Computed values

BeAl2O4 (space group Pnma)
functional: r²SCAN
self-trapping energy for holes: 0.80 eV
ε_STH − ε_VBM: 2.49 eV